- niobia in Cmm2: HSE06 theoretical Eg 3.5 eV [experiment: Nb2O5 (phase not stated): band gap = 3.4 eV (n-type)]
- Rb2LiScCl6 in Fm-3m: r²SCAN theoretical Eg 4.2 eV
- potassium carbodiimide in C2/m: HSE06 theoretical Eg 4.6 eV
- Mn2NiHg2 in I4/mmm: r²SCAN theoretical Eg 0.0 eV
- scheelite-type barium tungsten oxide: PBEsol theoretical Eg 4.7 eV
- BaCoBeAs2 in I-4m2: PBE theoretical Eg 0.0 eV
- NiFe2VO6 in P21: r²SCAN theoretical Eg 0.5 eV
- NbSeBr in P-1: HSE06 theoretical Eg 0.7 eV
- NaBa2Te3 in C2/m: HSE06 theoretical Eg 1.2 eV
- PbHfF7 in P1: r²SCAN theoretical Eg 2.8 eV
- K3La5As6 in R3: r²SCAN+rVV10 theoretical Eg 0.8 eV
- K3(BH4)(B12H12) in R3: GW (G₀W₀@r²SCAN) theoretical Eg 8.3 eV
- VBO4 in I-4: HSE06 theoretical Eg 4.5 eV
- sodium yttrium oxide in R3m: HSE06 theoretical Eg 5.6 eV
- antimony telluride iodide in P63mc: r²SCAN+rVV10 theoretical Eg 1.0 eV [experiment: SbTeI (phase not stated): optical gap = 1.25 eV (along c, light polarised E parallel to c)]
- BaMg2O3 in Immm: r²SCAN theoretical Eg 3.8 eV